bare Mo(110), Br atom (bonded to 3 Mo of the surface) of adsorbed atomic Br, coverage 0.89 per nm² by r2SCAN on r2SCAN+rVV10 geometries => ground-state partial charge on Br from Bader analysis -0.56 e, atoms-in-molecules (AIM) charge on Br with the core vacancy present and its charge counted -0.07 e, Bader electron gain ΔN of the adsorbate in response to core ionization (overestimates the transferred charge) 0.51
Ni₃Si [Pm3̄m, No. 221], Brᵢ diffusion, Br substituting for Si and displacing it when at rest, top saddle along the 3D diffusion path, Br bonded to 6 Ni and 1 Si, host Ni shifted off ideal lattice positions by r2SCAN => q_Bader(Br) -0.36 e, Br Bader volume 14.1 Å3